{"compound": "RbNaCuP", "space_group": "P2_1/m, no. 11", "system": "neutral rubidium antisite on the sodium site, calculated in a cell of 32 atoms", "method": "DD-r²SCANH", "calculated widest gap near the Fermi level [eV]": 1.859, "calculated gap between filled and empty levels [eV]": 1.859}
{"compound": "In5AlAs6", "space_group": "P31m, no. 157", "system": "neutral arsenic vacancy defect (site 1 of 3), calculated in a cell of 36 atoms", "method": "DFT (r2SCAN)", "calculated widest gap near the Fermi level [eV]": 0.427, "calculated gap between filled and empty levels [eV]": 0.000}
{"compound": "Y2VAsO8", "space_group": "I-4m2, no. 119", "system": "(100)-oriented surface, slab thickness = 10.6 Å", "method": "DFT (PBEsol)", "ionization energy [eV]": 7.39}
{"compound": "VNbO4", "space_group": "P-42_1m, no. 113", "system": "hydrogen atom occupying an oxygen lattice site (next to 2 Nb and 1 V), doped with 6.25% hydrogen", "method": "DFT (r2SCAN)", "density of states within about 0.4 eV of the Fermi level [states/eV per atom]": 0.214, "spin polarisation near the Fermi level [%]": 96.67, "net spin moment of the cell [μB]": 9, "largest spin moment on one atom [μB]": 2.015}